Simulation summary

BaGaAu4 (space group P6/mmm) | DFT-PBEsol (remark: doubtful: the cell and its end members may not have kept one structure) | energy of mixing from BaGa5 and BaAu5 in the P6/mmm structure: -53.00 meV/atom
Au$_{2}$Ga$_{3}$Ba (space group P$\bar{3}$m1, #164) | PET-OMAD-S (machine-learned potential) (remark: doubtful: the cell and its end members may not have kept one structure) | energy of mixing from BaGa5 and BaAu5 in the P6/mmm structure: -165.6 meV/atom